{"formula": "CuMnBiSe3", "sg": "P21/m", "case": "(010) surface, 3.9 Å film", "xc": "DFT (r2SCAN)", "remark": "not the ground state", "ionization energy [eV]": 5.2}
{"formula": "Sc₂SbTe", "sg": "P4/mmm", "xc": "PET-OMAD-S (machine-learned potential)", "lowest optical phonon at the zone centre (negative if imaginary) [cm⁻¹]": 41.51}